First-principles data

HfTaO4 (P4/mmm), (101) surface, 11.5 Å film; PW91 (remark: doubtful: it includes the strain energy of another functional's geometry); surface energy σ 0.89 J/m^2
zinc blende SiGe (F4̄3m); GGA-PBEsol; mean atomic volume 21.5 Å³ per atom
CdSc2Se4 (P-42m); GGA-PBE; mean atomic volume 30.5 Å³ per atom
(010) CoNiB₂ surface (Amm2), thickness t = 5.8 Å; GGA-PBEsol; average DOS within approximately ±0.2 eV of the Fermi level 0.662 states/eV per atom
cupric oxide (P4₂/mmc), neutral Va(O), supercell of 32 atoms, under oxygen-rich conditions; MACE-MPA-0 (machine-learned potential); formation enthalpy 2.10 eV
Fe4Ni (Fmmm); EAM (force field); mean atomic volume 11.5 Å³ per atom
3C-SiC (F-43m), (110) surface, 4.6 Å film, hydrogen-capped; HSE06@PBE; E_vac − E_VBM 5.88 eV
GeSb₂SeTe₃ (R3m); rev-vdW-DF2; computed band gap 0.25 eV